First-principles data

DFT-r2SCAN run on σ-Ta2Al, +2.4% isotropic strain within the (001) plane finished: density of states within about 0.4 eV of the Fermi energy = 0.600 states/eV per atom, elastic strain energy = 21.19 meV/atom, mean in-plane stress (negative in compression) = 8.152 GPa
DFT (LDA) run on Au2Al2C3 [#160], at 4.5 gigapascals finished: density of states within about 0.2 eV of the Fermi energy = 0.394 states/eV per atom
DFT-r2SCAN run on NbFePd4 [Cmmm] (remark: doubtful: it includes the strain energy of another functional's geometry) finished: formation energy per atom = -0.27 eV/atom
DFT-r2SCAN run on LiNbRuSi [F-43m] finished: C44 = 129.8 GPa, polycrystalline Poisson's ratio ν (Hill average) = 0.285, isotropic aggregate VP = 6.752 km/s, polycrystalline shear wave velocity = 3.699 km/s, elastic-constant Debye temperature TD = 513.8 K
G0W0+BSE run on SrCF [#12], -4.5% isotropic strain within the (001) plane finished: binding energy of the first direct exciton = 1.482 eV, E_opt (first bright exciton) = 5.722 eV, n at 589 nm including e–h interaction = 1.698
r2SCAN+D3(BJ) run on MgGeO3 [P21/m], -3% uniaxial strain along [010] finished: effective mass of electrons = 0.39 m0
vdW-DF-cx run on Hf5MoRu4 [#123] finished: formation energy per atom = -0.63 eV/atom
GFN1-xTB (tight binding) run on Si7C [#6], +3% biaxial (100) strain at constant perpendicular cell length finished: density of states within about 0.2 eV of the Fermi energy = 0.029 states/eV per atom, elastic strain energy = 19.45 meV/atom, mean in-plane stress (negative in compression) = 5.313 GPa
DFT-r2SCAN run on Cr8Ru [I4/mmm], -3% biaxial strain in the (001) plane finished: density of states within about 0.2 eV of the Fermi energy = 0.887 states/eV per atom, elastic strain energy = 40.98 meV/atom, mean in-plane stress (negative in compression) = -19.70 GPa
MACE-MPA-0 (machine-learned potential) run on Ru2GeSi [#4] (remark: without LO-TO splitting) finished: highest-frequency Γ mode without LO–TO splitting = 409 cm^-1
TM run on Ta3Ni4 [#139], ε_[100] = -1%, uniaxial finished: density of states within about 0.2 eV of the Fermi energy = 0.504 states/eV per atom
DFT-PBEsol run on Cs2Eu2AsSb [#99] finished: magnetization M = 2.33 μB/atom
rev-vdW-DF2 run on HgGeSe [#156] finished: density of states within about 0.2 eV of the Fermi energy = 0.144 states/eV per atom, arithmetic mean of the Voigt and Reuss shear moduli = 7.10 GPa, VRH-averaged elastic modulus E = 18.94 GPa, C11 = 36.60 GPa, C12 = 6.72 GPa, C13 = 17.31 GPa
DFT-r2SCAN run on PdPtZnTe6 [#149] finished: density of states within about 0.2 eV of the Fermi energy = 0.453 states/eV per atom
DFT-r2SCAN run on MnCo4Pd4 [#139] finished: volume per atom = 13.3 Å3/atom
HISS run on BaNiCu2 [R-3m] finished: computed band gap = 0.00 eV